First-principles data

Task: estimate the PBEsol result for BiIn (P4/nmm, #129).
Answer: Fermi-surface average of vF 6.478 10⁵ m/s

Q: What does PBE give for Co2FeAl (P4/mmm)?
A: The Fermi-surface average of vF is 5.253 10⁵ m/s, the Voigt–Reuss–Hill shear modulus is 103.8 GPa, the Hill Young's modulus EH is 262.8 GPa, the elastic constant C11 is 278.8 GPa, the elastic constant C12 is 146.6 GPa and the elastic constant C13 is 139.8 GPa.